We ran r2SCAN, harmonic on Ni6GeSi (Fm-3m, #225) and found that its r2SCAN-calculated lowest optical vibrational frequency at Γ (minus sign for imaginary modes) is 78 cm⁻¹, its r2SCAN maximum zone-center phonon frequency without the nonanalytic correction is 334 cm⁻¹, its minimum r2SCAN phonon frequency at cell-doubling zone-boundary points (negative if imaginary) is 88 cm⁻¹, its wavenumber of the largest imaginary mode at the r²SCAN level (written as negative, 0 if absent) is 0 cm⁻¹, its highest lattice vibrational frequency from the r2SCAN meta-GGA is 334 cm⁻¹ and its r²SCAN mean phonon frequency is 213 cm⁻¹.
When Mg3TaON3 (R3m) is calculated with r2SCAN, harmonic, the r2SCAN-calculated lowest optical vibrational frequency at Γ (minus sign for imaginary modes) is 162 cm⁻¹, the r2SCAN maximum zone-center phonon frequency without the nonanalytic correction is 646 cm⁻¹, the minimum r2SCAN phonon frequency at cell-doubling zone-boundary points (negative if imaginary) is 102 cm⁻¹, the wavenumber of the largest imaginary mode at the r²SCAN level (written as negative, 0 if absent) is 0 cm⁻¹, the highest lattice vibrational frequency from the r2SCAN meta-GGA is 827 cm⁻¹ and the r²SCAN mean phonon frequency is 403 cm⁻¹.
We ran r2SCAN+rVV10, harmonic on OsTeSe (P213, #198) (element: Te) and found that its r2SCAN-calculated lowest optical vibrational frequency at Γ (minus sign for imaginary modes) is 110 cm⁻¹, its r2SCAN maximum zone-center phonon frequency without the nonanalytic correction is 241 cm⁻¹, its minimum r2SCAN phonon frequency at cell-doubling zone-boundary points (negative if imaginary) is 73 cm⁻¹, its wavenumber of the largest imaginary mode at the r²SCAN level (written as negative, 0 if absent) is 0 cm⁻¹, its highest lattice vibrational frequency from the r2SCAN meta-GGA is 247 cm⁻¹ and its r²SCAN mean phonon frequency is 179 cm⁻¹.
When TlPbIn6O12 (R-3, #148) is calculated with r2SCAN, harmonic, the r2SCAN-calculated lowest optical vibrational frequency at Γ (minus sign for imaginary modes) is 70 cm⁻¹, the r2SCAN maximum zone-center phonon frequency without the nonanalytic correction is 555 cm⁻¹, the minimum r2SCAN phonon frequency at cell-doubling zone-boundary points (negative if imaginary) is -75 cm⁻¹, the wavenumber of the largest imaginary mode at the r²SCAN level (written as negative, 0 if absent) is -75 cm⁻¹ and the highest lattice vibrational frequency from the r2SCAN meta-GGA is 585 cm⁻¹.